Simulation summary

AlKS2 [#122]
functional: DFT-PBEsol
formation energy: -1.28 eV per atom

AlRu4Ti5 [#123]
functional: DFT (r2SCAN)
formation energy: -0.74 eV per atom

AgNiC4N4 [#63]
functional: BEEF-vdW
remark: doubtful: it relaxed to a cell whose proportions differ from the given one's by over 8%
formation energy: 0.47 eV per atom

Pt3Fe2Mn [#123]
functional: MS1
remark: not the ground state; doubtful: it includes the strain energy of another functional's geometry
formation energy: -0.33 eV per atom

ZrSc4 [#87]
functional: SevenNet-l3i5 (machine-learned potential)
formation energy: 0.00 eV per atom

Hg2Cd2Se3Te [#6]
functional: DFT-PBEsol
formation energy: -0.35 eV per atom

SnB2O3H2 [#157]
functional: DFT (LDA)
remark: doubtful: it includes the strain energy of another functional's geometry
formation energy: -1.63 eV per atom

Sn2Mo3V3 [#155]
functional: LAK
formation energy: -0.05 eV per atom

Lu4SnC2Bi [#187]
functional: DFT-PBEsol
formation energy: -0.66 eV per atom

GaZn2Pd4Mg [#123]
functional: DFT (r2SCAN)
formation energy: -0.64 eV per atom

AlIrZrMg [#216]
functional: PET-MAD-S 1.6 (machine-learned potential)
formation energy: -0.62 eV per atom

Sr5Se4Te [#87]
functional: BEEF-vdW
formation energy: -2.05 eV per atom

PdSc3O [#140]
functional: hybrid DFT (HSE06)
remark: doubtful: it includes the strain energy of another functional's geometry
formation energy: -1.73 eV per atom

BiSnAu [#216]
functional: DFT-PBEsol
formation energy: -0.09 eV per atom

BaPdCdGa [R3m]
functional: DFT (r2SCAN)
formation energy: -0.51 eV per atom

Al5P2AsSb2 [R3m]
functional: DFT-PBEsol
formation energy: -0.30 eV per atom

LiScPtSn [F-43m]
functional: PET-OMAD-S (machine-learned potential)
formation energy: -0.95 eV per atom

Ni2RuW [#119]
functional: DFT-PBEsol
formation energy: -0.06 eV per atom

AuNa2KO2 [#58]
functional: DFT-PBEsol
formation energy: -1.09 eV per atom

TaHfGe4 [#12]
functional: DFT (LDA)
formation energy: -0.28 eV per atom

W3TaCN3 [#156]
functional: DFT (r2SCAN)
remark: doubtful: it includes the strain energy of another functional's geometry
formation energy: -0.16 eV per atom

ZrY2O5 [#63]
functional: DFT-PBEsol
formation energy: -3.51 eV per atom

Au2GeSe3 [Imm2]
functional: r2SCAN-L
remark: doubtful: it includes the strain energy of another functional's geometry
formation energy: -0.02 eV per atom

InAg2CaS4 [#121]
functional: BEEF-vdW
formation energy: -0.76 eV per atom